1. CaCdGa<sub>3</sub> (I-4m2): r2SCAN theoretical energy band gap 0.0 eV
2. Ga<sub>2</sub>Ir (C2/m): r2SCAN formation energy from the elements -0.5 eV atom⁻¹
3. CrRhAu (P4/nmm): PBEsol (remark: not the ground state; doubtful) density 13.92 g/cc, mean nearest-neighbor separation 2.560 Å, lattice parameter a 2.693 Å, unit cell dimension c 11.57 Å, Cr-site bond length averaged over the 12 nearest neighbours 2.643 Å
4. AgAuBa<sub>2</sub>In (Imm2), -1.2% uniaxial strain along [010]: PBEsol average volume per atom 30 Å^3/atom
5. Pd<sub>8</sub>Ru (I4/mmm): PBEsol (remark: without LO-TO splitting) highest optical phonon frequency at Γ 207 1/cm
6. Bi<sub>2</sub>PbS<sub>4</sub> (Cmcm): TPSS (remark: doubtful) k at 589 nm 1.271
7. As<sub>3</sub>Ga<sub>8</sub>Sb<sub>5</sub> (P3m1): r2SCAN lattice parameter a 4.206 Å, unit cell dimension c 27.73 Å, density 5.436 g/cc, mean nearest-neighbor separation 2.549 Å, minimum first-shell coordination distance d<sub>min</sub> of Sb 2.608 Å, maximum distance from Sb to its first-shell neighbors 2.672 Å
8. B<sub>4</sub>CoFeNi<sub>2</sub> (Pm), +3% uniaxial strain along [100]: r2SCAN lattice parameter a 4.007 Å, cell length b 2.968 Å, unit cell dimension c 5.262 Å, density 7.307 g/cc, mean nearest-neighbor separation 1.953 Å, minimum first-shell coordination distance d<sub>min</sub> of Co 2.099 Å